{"formula": "Bi2InSbS2Te4", "sg": "Pm", "xc": "PBE+D3(BJ)", "V/N [Å³/atom]": 29.4}
{"formula": "MoSi2-type Au2Al", "sg": "I4/mmm", "xc": "r2SCAN", "V/N [Å³/atom]": 16.4}
{"formula": "tetragonal CuSnO2", "sg": "P4mm, No. 99", "xc": "LDA", "remark": "doubtful: it relaxed to a cell whose proportions differ from the given one's by over 8%", "V/N [Å³/atom]": 13.6}
{"formula": "monoclinic Ga2Sc2InYN6", "sg": "C2, No. 5", "xc": "MACE-MPA-0 (machine-learned potential)", "V/N [Å³/atom]": 11.7}
{"formula": "rhombohedral TiWC2", "sg": "R-3m, No. 166", "xc": "LDA", "V/N [Å³/atom]": 9.8}
{"formula": "HfGeSi4N8", "sg": "P1", "xc": "PET-MAD-S 1.6 (machine-learned potential)", "V/N [Å³/atom]": 10.7}
{"formula": "Ga2ScAlP4", "sg": "I212121", "xc": "PET-MAD-S 1.6 (machine-learned potential)", "V/N [Å³/atom]": 21.8}
{"formula": "trigonal WSiGe", "sg": "P3212, No. 153", "xc": "r2SCAN", "V/N [Å³/atom]": 14.2}